Computed values

formula, symmetry, system, functional, remark, result, experiment
C40 NbSi2, P6422, "(0001) surface, 8.8 Å film", r²SCAN, -, work function Φ 4.0 eV, NbSi2 (P6222): work function = 4.18 eV (298 K)
GeSb₂Te₄ (GST124), R3m, -, LAK, doubtful: it includes the strain energy of another functional's geometry, formation energy from the elements 0.0 eV atom⁻¹, GeSb2Te4 (phase not stated): formation enthalpy = -92 kJ/mol
magnesium cadmium indium sulfide (MgCdIn₄S₈), F4̄3m, -, GGA-PBE, -, volume per atom 23 A^3/atom, -
Cl₃Cs₂F₃Pt, Fmm2, "point defect Vac_Pt⁰, 36-atom simulation cell, with respect to the elemental phases", PET-OMat-S (machine-learned potential), doubtful: the cell's symmetry or starting geometry may have kept it from a lower structure, formation enthalpy 4.7 eV, -
iridium platinum oxide (IrPtO₄), P3̄m1, "point defect Vac_O⁰ (next to 3 Pt), 24-atom simulation cell, with respect to the elemental phases", SevenNet-0 (machine-learned potential), doubtful: it includes the strain energy of another functional's geometry, formation enthalpy 2.7 eV, -
scandium niobium indium carbide (ScNbInC), P6̄m2, -, GGA-PBEsol, -, cell length a 3.204 Å; c-axis length 14.73 Å, -
CNNbTi, P4/mmm, "(110) slab, 8.7 Å thin film", GGA-PBE, -, density of states within about 0.2 eV of the Fermi energy 0.404 states/eV per atom, -
4H-silicon carbide, P6₃mc, "point defect Cᵢ⁰, 72 atoms per supercell", HSE, -, computed electronic gap between occupied and empty levels 1.177 eV; total spin magnetic moment of the cell 2 Bohr magnetons; largest on-site spin moment 0.235 Bohr magnetons, -
CaHfNP, R3m, -, GGA-PBE, -, density of states within about 0.2 eV of the Fermi energy 0.156 states/eV per atom; mean Fermi velocity ⟨vF⟩ 5.462 10⁵ m/s, -
CrOCl, -, sheet, PBE+U, -, electron affinity 4.9 eV, -
ZrRe2, P63/mmc, "neutral Re vacancy (site 1 of 2), 36-atom cell, Re-rich", GGA-PBEsol, -, formation enthalpy 2.9 eV, -
indium gallium aluminum antimonide (InGaAl₂Sb₄), P1, "point defect Cd_In, substitution level 1/4", GGA-PBEsol, -, substitutional energy 0.5 eV, -